r²SCAN+rVV10 predicts that one NH3 molecule in borosilicate glass (Si30B8O72 model, Si:B = 15:4) (most stable site in a single supercell, center 2.13 Å from the nearest unperturbed host atom, shortest guest–host distance d(N–B) = 1.66 Å, static) (remark: the glass is a bond-switching model) has a largest harmonic wavenumber of the guest species with the host immobilized of 3510 cm-1, a harmonic vibrational frequency of the guest's 2nd highest mode with the glass atoms frozen of 3490 cm-1, a guest harm. vib. freq. (3rd highest, glass fixed) of 3390 cm-1, a 4th highest harmonic vibrational wavenumber of the guest in the rigid glass of 1640 cm-1, a 5th highest harmonic vibrational wavenumber of the guest in the rigid glass of 1620 cm-1 and a 6th highest harmonic vibrational wavenumber of the guest in the rigid glass of 1350 cm-1.

rev-vdW-DF2 gives CH4 adsorbed on Al-terminated γ-TiAl(110) precovered with 10.2 CH3 per nm² (1.37 nm² cell) (remark: this method missed its lab check on clean surfaces; the surface itself rearranges; the layer rearranges into a lower form than its reference; may include a further rebuilding of the surface) an adsorption energy ΔE_ads (exothermic negative) of -0.12 eV and a change in E_ads with respect to the pristine surface (positive = less strongly bound) of -0.01 eV.

r2SCAN gives an O vacancy near the interface of amorphous HfO2 on amorphous SiO2 (model 2) (2.6 Å into the amorphous HfO2 from interface 1, total charge 0, reaction: the O vacancy + H2 → 2 H on its cations) (remark: one path at one site in one model; the products have a lower arrangement; only H's modes are counted; not checked against measurements) a ΔZPE of the forward barrier for H of -0.061 eV, a ZPE(TS) − ZPE(initial state), D isotope of -0.043 eV, a zero-point vibrational energy correction to the reverse activation barrier, ordinary hydrogen (¹H) of -0.011 eV, a zero-point vibrational energy correction to the reverse activation barrier, deuterium isotope of -0.008 eV, a ΔZPE of reaction for H of -0.049 eV and a ΔZPE of reaction for D of -0.035 eV.

r²SCAN+rVV10//rev-vdW-DF2 predicts that splitting of Ti(CH2)Cl3* into TiCl3* + CH2* on the mixed silicon/titanium-terminated Ti5Si3(0001) surface (remark: this method puts whole depositions too far uphill; run without spin, with rev-vdW-DF2's change with spin added; the program warned about an electronic state) has a reaction energy E_rxn, non-interacting separate adsorbates of -1.39 eV.

r2SCAN gives a Sn-on-Hf substitution next to a Ta-on-Hf substitution in monoclinic hafnium dioxide (spin magnetic moments of 1 and 0 μB in charge states 0 and -1, respectively) (remark: one charge is never the lowest (negative U)) a mass-weighted displacement ΔQ between charge states 0 and -1 of 2.30 amu^½ Å and a ΔR_max between charge states 0 and -1 of 0.23 Å.

ωB97M-V/C-PCM//B3LYP-D4 predicts that the aqueous oxidation of the Si-Si bond of Si(NH2)3-SiH3 (a cluster model of silicon-rich nitride) by peracetic acid (with 3 extra water molecules treated explicitly, 1 mol L⁻¹ etchant, oxidation via a multistep mechanism) (remark: this method missed its lab check) has a ΔG‡(25 °C, largest rise from reactants or any earlier minimum) of 46.2 kJ/mol and a log10 of the reaction rate per bond in 1/s from the Eyring equation at 25 °C with 1 M etchant of 4.7.

LAK on r²SCAN geometries predicts that an O atom (bonded to 2 Ga and 1 Zn; 2.80 Å from the defect) at an O vacancy (charge 0; the missing O was bonded to 3 Ga and 1 Zn; nearest metals Ga at 1.6 Å, Ga at 1.7 Å, Ga at 2.1 Å, Zn at 2.4 Å and Ga at 3.1 Å) in amorphous Ga-Zn oxide (Ga:Zn = 1:2) (remark: such values missed their lab check; a learned potential made the glass) has a C_Q(¹⁷O) of 4.72 MHz.

RPBE//rev-vdW-DF2 gives the reaction Ni(Me-amd)2* → Ni(Me-amd)* + Me-amd* on Ni/Si-terminated NiSi(111) precovered with 5.2 Cl per nm² (1.54 nm² cell, Me-amd: N,N'-dimethylacetamidinate) (remark: the layer rearranges into a higher form than its reference, and a lower one may exist; the saddle has no imaginary mode on a rigid slab; the surface itself rearranges; the search may have missed a lower arrangement of the layer) a reaction barrier measured from the adsorbed reactant of 0.03 eV.